Calculated properties

| compound | space group | system | method | tensile surface stress averaged over directions [N/m] |
|---|---|---|---|---|
| monoclinic silver diphosphide(100) surface | P2_1/c, monoclinic | Ag termination above P | r2SCAN | -0.8 |
| rhombohedral BiSc2Se(10-14) surface | R-3m, rhombohedral | Sc termination above BiSe | r2SCAN | 1.8 |
| triclinic NbS2F2(2-12) surface | P-1, triclinic | 2 F (out of SF2) termination above S (out of Nb2S2), SF2, Nb2S (out of Nb2S2), S (out of SF2) and SF2 | r2SCAN+rVV10 | 0.0 |
| hexagonal AuYSi(10-12) surface | P6_3/mmc, hexagonal | AuSi termination above 2 Y | r2SCAN | 0.9 |
| tetragonal Sn3La5O(101) surface | I4/mcm, tetragonal | half a layer of La termination above Sn | r2SCAN | 0.3 |
| Co | Fm-3m | (100) surface, ending in Co over Co | r2SCAN | 2.0 |
| monoclinic Sc3Se4(201) surface | C2/m, monoclinic | Se termination above Sc | r2SCAN | 1.2 |
| tetragonal Ni2PrGe2(103) surface | I4/mmm, tetragonal | Ni termination above Ge | r2SCAN | 0.1 |
| orthorhombic Nb11Ta(011) surface | Immm, orthorhombic | half a layer of Nb termination above Nb, Nb, Nb, Nb, Nb and Ta | r2SCAN | 1.6 |
| monoclinic hexavanadium tridecaoxide(001) surface | C2/m, monoclinic | 2 O termination above O | r2SCAN | 3.8 |
| hexagonal Ta5N6(0001) surface | P6_3/mcm, hexagonal | half a layer of Ta termination above 3 N | r2SCAN | -0.6 |
| hexagonal SnMgNa2(10-10) surface | P6_3/mmc, hexagonal | half a layer of Mg termination above Na2Sn | r2SCAN | 0.4 |
| Sc4Pd3Cu | P4/mmm | (110) surface, ending in Sc4Pd3Cu over Sc4Pd3Cu | r2SCAN | 1.4 |
| La2MgRhO6 | P21/c | (010) surface, ending in 2 O over La | r2SCAN | 0.2 |
| orthorhombic yttrium nickelate(121) surface | - | 4 O termination above O | r2SCAN | 2.4 |
| orthorhombic Pd3Ge(010) surface | Cmcm, orthorhombic | Pd termination above 2 Pd | r2SCAN | 1.1 |
| Al2Ti5C3 MAX phase(01-12) surface | - | half a layer of TiC termination above Al | r2SCAN | 0.3 |
| tetragonal Ga4AgCu(101) surface | P4/mmm, tetragonal | Ga termination above Ga and CuAg | r2SCAN | 0.4 |
| monoclinic PdSiS3(001) surface | C2/m, monoclinic | S termination above Si | r2SCAN+rVV10 | 0.1 |
| cubic Al20Cr2Ca(110) surface | Fd-3m, cubic | half a layer of CrAl termination above 2 Al | r2SCAN | 2.1 |
| monoclinic V3RbO8(010) surface | P2_1/m, monoclinic | VO termination above O | r2SCAN | -0.4 |
| tetragonal AgYTe2(101) surface | P-42_1m, tetragonal | Te termination above AgTe | r2SCAN+rVV10 | 0.4 |
| cubic Ir3V(110) surface | Pm-3m, cubic | half a layer of Ir termination above VIr | r2SCAN | 1.4 |
| MgCdZn2Se4 | I-42m | (102) surface, ending in MgCdZn2Se4 over MgCdZn2Se4 | r2SCAN+rVV10 | 0.2 |